* B₇O₉Cl₃ (R3): r2SCAN total magnetic moment per atom 0.00 μ_B/atom
* PrPtH₅ (Pmc2₁): r2SCAN formation energy per atom -0.48 eV per atom